CdTiN2 in I41/amd | PBEsol | lowest optical phonon at the zone centre (negative if imaginary) -351.5 cm⁻¹
MgPd5Al2 in I4/mmm | PET-OMat-S (machine-learned potential) | lowest optical phonon at the zone centre (negative if imaginary) 99.98 cm⁻¹
Rb2CdGe in Cmcm | SevenNet-l3i5 (machine-learned potential) | lowest optical phonon at the zone centre (negative if imaginary) 28.36 cm⁻¹
Ag2PdO2 in Immm, +2% biaxial strain in the (010) plane, other dimensions held | LDA | lowest optical phonon at the zone centre (negative if imaginary) 17.20 cm⁻¹
HgIn4P4Se in R3m | PET-OMat-S (machine-learned potential) | lowest optical phonon at the zone centre (negative if imaginary) 22.02 cm⁻¹
ZnRh7 in Fm-3m | HSE12 | lowest optical phonon at the zone centre (negative if imaginary) 118.8 cm⁻¹
Cd6S2SeTe3 in Cm | Stillinger-Weber (force field) | lowest optical phonon at the zone centre (negative if imaginary) 57.06 cm⁻¹
Hf6ScGaN in P3m1 | PET-OMat-S (machine-learned potential) | lowest optical phonon at the zone centre (negative if imaginary) 54.13 cm⁻¹